Zr(MeCp)2Me(OMe) adsorbed on α-cristobalite SiO2(101) with 4.9 single silanols per nm² (molecular adsorption, coverage 0.61 nm⁻²) was studied in RPBE-D3//r2SCAN+rVV10 (remark: the same calculation in r2SCAN+rVV10 missed its lab check), where its adsorption energy (negative if bound) equals -1.04 eV. Within hybrid DFT (HSE06), an N vacancy near the interface of Si₃N₄ on the polar faces of GaN (GaN side of interface 1, the Ga-face (0001) of GaN facing Si₃N₄, 1.4 Å in, 4 Ga neighbours) (remark: one site in one model; this method missed its lab check) is found to have an isotropic Ga-69 hyperfine coupling of the atom with the most spin (charge state 0) of 1156.1 MHz. A Zn atom (bonded to 4 O; 3.95 Å from the defect) at an O vacancy holding one H (charge -1; as H on metal; the missing O was bonded to 2 In and 2 Ga; nearest metals Ga at 2.1 Å, In at 2.4 Å, Ga at 2.4 Å, In at 2.8 Å and In at 3.2 Å) in amorphous InGaZnO4 (cooled at 270 K/ps) was studied in DFT (r2SCAN) (remark: not checked against measurements; a learned potential made the glass; it may ionize in a larger cell; metals trap two of the electrons, and in HSE06 such forms are almost never as stable as charge +1; includes a lasting rearrangement of the glass; without the cell's charged background, about 0.2 eV higher per unit of positive charge; with the core hole its sign may differ), where its initial-state Zn 1s binding-energy shift (relative to its element's mean in the defect-free film) equals 0.27 eV and its initial-state Zn 1s binding-energy shift (relative to the same atom without the defect) equals -0.33 eV. Within transition-state theory on PBEsol, a single ruthenium adatom at a B step with a triangular microfacet on Ru(0001), with Cu in every third edge site (remark: the same calculation in r2SCAN+rVV10 missed its lab check on barriers; functionals disagree on its spin; the added element's arrangement is assumed) is found to have a rate per path of hopping on the terrace (25 °C) of 0.16 s⁻¹, a rate per path of hopping on the terrace (100 °C) of 76 s⁻¹, a rate per path of hopping on the terrace (250 °C) of 86000 s⁻¹ and a rate per path of hopping on the terrace (400 °C) of 4.2e+06 s⁻¹. Within optB88-vdW//r2SCAN+rVV10, the reaction O-H* + MoOF4 → O-MoOF3* + HF on amorphous HfO₂ with 6.7 OH/nm² (supercell area of 1.19 nm²) (remark: r2SCAN+rVV10 missed its lab check on barriers; one patch of a glass that a learned potential made; the products lie above the transition state; the saddle covers only part of the step) is found to have a transition-state energy (relative to the separated reactants) of -1.36 eV. the reaction HF* → F* + H* on Mo(110) precovered with 11.6 C per nm² (1.12 nm² cell) was studied in harmonic transition-state theory on optB88-vdW//rev-vdW-DF2 (remark: the same calculation in rev-vdW-DF2 missed its lab check on clean surfaces' barriers; the layer has a lower arrangement that the search missed; the surface itself rearranges; counts from the reactant's rearranged layer; the search may have missed a lower arrangement of the layer; may include a further rebuilding of the surface; any barrier to entering the layer is left out), where its log10 of the reaction probability per collision from the gas (300 °C, if the layer doesn't block it) equals -0.6.